Calculated properties

* pristine α-Al2O3(0001), ordered monolayer of the thiol C11H24OS (R-SH → RS* + H*, R = 11-hydroxyundecyl, H* on a surface anion), molecular coverage 5.11 nm⁻², 1 per periodic cell: r²SCAN+rVV10 on rev-vdW-DF2 geometries (remark: this kind of calculation missed its lab check; such changes were mostly too negative) change in work function on coating (the step in the vacuum level, with no band bending) 1.01 eV
* clean W(110), ordered monolayer of the phosphonic acid C6H7O3P (R-PO(OH)2 → RPO3* + H2, R = phenyl), molecular coverage 4.04 nm⁻², 2 per periodic cell: BEEF-vdW on rev-vdW-DF2 geometries (remark: this kind of calculation missed its lab check; such changes were mostly too negative) change in work function on coating -1.69 eV
* bare Cu(100), ordered monolayer of the carboxylic acid C19H38O2 (R-COOH → RCOO* + ½ H2, R = octadecyl), 4.51 molecules per nm², 2 per cell: optB88-vdW on rev-vdW-DF2 geometries (remark: this kind of calculation missed its lab check; such changes were mostly too negative; noisy by about 0.05 eV) change in work function on coating -0.75 eV
* bare Cu2O(111), ordered monolayer of the carboxylic acid C9H18O2 (R-COOH → RCOO* + H*, R = octyl, H* on a surface anion), 3.23 molecules per nm², 1 per cell: r²SCAN+rVV10 on rev-vdW-DF2 geometries (remark: this kind of calculation missed its lab check; such changes were mostly too negative; a non-stoichiometric surface may be more stable; protons moved, so the layer isn't quite the equation's product; includes a rearrangement of the surface) change in work function on coating (the step in the vacuum level, with no band bending) -1.47 eV